According to r2SCAN+rVV10, the point defect V(Mo)[0] (site 3 of 3) in Mo3 S3 Te5 W1 (space group Cm) (24-atom supercell, referenced to the pure elements) has a formation enthalpy of 4.79 eV.
According to DFT-PBE, the point defect Co(i)[0] in Co1 Si4 W1 (space group P4/mmm) (24-atom supercell, referenced to the pure elements) (remark: doubtful: it includes the strain energy of another functional's geometry) has a formation enthalpy of -0.38 eV.
According to MACE-MPA-0 (machine-learned potential), the point defect V(N)[0] in Al1 As1 Ga1 N1 (space group R3m) (28-atom supercell, referenced to the pure elements) has a formation enthalpy of 2.88 eV.
At the r2SCAN+rVV10 level, the point defect V(Ga)[0] (site 1 of 2) in Al1 Ga2 N6 Sc3 (space group Cm) (36-atom supercell, referenced to the pure elements) (remark: doubtful: it includes the strain energy of another functional's geometry) shows a formation enthalpy of 7.05 eV.
At the DFT-PBE level, a neutral Ge vacancy (site 1 of 9) in Ge3Si (space group Cm) (36-atom cell, Si-rich) shows a formation enthalpy of 2.39 eV.
According to optB88-vdW, a neutral W interstitial in W2S3Te (space group P3m1) (24-atom cell, from the pure elements) (remark: doubtful: it includes the strain energy of another functional's geometry) has a formation enthalpy of 5.01 eV.
According to DFT-PBEsol, the point defect Bi(Te)[0] (next to 2 Bi and 1 Sb) in a sheet of Bi1 Sb1 Te3 (20-atom supercell, referenced to the pure elements) has a formation enthalpy of 1.04 eV.
At the DFT (LDA) level, a neutral Sn vacancy (next to 1 Ge and 3 Sn) in SnGe3 (space group P1) (24-atom cell, Sn-rich) (remark: doubtful: it includes the strain energy of another functional's geometry) shows a formation enthalpy of 1.42 eV.